Calculated properties

TaSbRh6 (space group P4/mmm), -2.4% uniaxial strain along [110] by r2SCAN meta-GGA → atomic volume 15 A^3/atom
pyrite P2Pt by r2SCAN meta-GGA → Poisson's ratio (Hill) 0.218, aggregate compressional wave velocity VP 6.376 km s⁻¹, aggregate shear-wave velocity VS 3.827 km s⁻¹, θD^el 504.3 K